{"formula": "cubic cobalt disilicide (CoSi2)", "sg": "Fm-3m", "case": "dissolved Sc, element-rich limits at μ_i = μ_i(pure element) or where a vacancy formation energy reaches zero, other compounds neglected", "xc": "optB86b-vdW on r²SCAN geometries", "remark": "the same calculation in r2SCAN missed its lab check; this route is in doubt", "equilibrium E_a for Co-vacancy-assisted diffusion from the ground-state site, Co-rich [eV]": 6.12, "equilibrium E_a for Co-vacancy-assisted diffusion from the ground-state site, Si-rich [eV]": 2.77}